Computed values

Calculations on Cu2CaSe2 in P-3m1 with PBEsol (remark: without LO-TO splitting) yield a maximum zone-center phonon frequency (no LO-TO splitting) of 216 cm⁻¹.
With PBEsol, we obtain for RhAlCu2 in Pmm2 (remark: without LO-TO splitting) a maximum zone-center phonon frequency (no LO-TO splitting) of 339 cm⁻¹.